formula & case & functional & remark & net growth per cycle (GPC) of Rh at 100 °C [atoms/nm²] & net growth per cycle (GPC) of Rh at 200 °C [atoms/nm²] & net growth per cycle (GPC) of Rh at 300 °C [atoms/nm²] & net growth per cycle (GPC) of Rh at 400 °C [atoms/nm²] \\
\hline
thermal ALD of Rh on Rh(111) from Rh(EtCp)(chd), then CH3OH & doses: 10 Pa for 2 s then 100 Pa for 10 s, with 5 s purges, chd: 1,3-cyclohexadiene & a mean-field microkinetic model on RPBE//rev-vdW-DF2 (worse than guessing on published processes) & this model missed its lab check; the model has no sink for the precursor's carbon, so any that stays limits growth; no growth of Rh; that may be false, as this functional puts deposition too far uphill & 0.00 & 0.00 & 0.00 & 0.00 \\